Simulation summary

The etch step (*C)2(*CH)CH + H(g) → (*C)2CH2 + *CH• (H• breaking the C-C dimer bond) on H-terminated diamond(100)-(2×1) with one H per dimer atom (lateral cell area of 1.01 nm²) was studied in r2SCAN+rVV10, where its C-H distance at the transition state (a bond that the reaction forms) equals 1.58 Å, its C-C distance at the transition state (a bond that the reaction breaks) equals 2.02 Å and its lower bound on the transition state's imaginary frequency equals 1526 cm-1.